Q: What does r2SCAN give for ErFe2Co3 (space group Cmmm) (remark: 4f moments left out)?
A: The energy of antiparallel relative to parallel spins with identical cell and atomic positions is 167.4 meV per magnetic atom, the Δ(E_↑↓ − E_↑↑) per 1% increase in cell volume is 0.34 meV per magnetic atom and the ratio of magnetic moment magnitudes, parallel to antiparallel spin order is 1.08.

Task: estimate the r2SCAN result for Fe2CoAl (space group Immm).
Answer: energy of antiparallel relative to parallel spins with identical cell and atomic positions 110.4 meV per magnetic atom, Δ(E_↑↓ − E_↑↑) per 1% increase in cell volume -1.48 meV per magnetic atom, ratio of magnetic moment magnitudes, parallel to antiparallel spin order 0.98 and volume change on going from antiparallel to parallel spin order -0.92 %